Task: estimate the transition-state theory on rev-vdW-DF2//r2SCAN+rVV10 result for the ligand transfer F* + AlCl(CH3)2 → Cl* + AlF(CH3)2, which hands Cl to a top Si atom (originally bonded to 3 O and 1 F) on a-SiO₂ with an areal fluorine density of 4.1×10¹⁴ cm⁻² (1.45 nm² cell) (remark: r2SCAN+rVV10 missed its lab check on barriers; a higher saddle may lie on the way; one patch of a glass that a learned potential made; the products lie above the transition state).
Answer: log10 of the reaction rate per free site (s⁻¹) from the gas at 1 Torr and 150 °C -4.4, log10 of the reaction rate per free site (s⁻¹) from the gas at 1 Torr and 250 °C -3.5, log10 of the reaction rate per free site (s⁻¹) from the gas at 1 Torr and 350 °C -2.9, log10(k/s⁻¹) from the adsorbed state at 150 °C 0.6, log10(k/s⁻¹) from the adsorbed state at 250 °C 2.8 and log10(k/s⁻¹) from the adsorbed state at 350 °C 4.2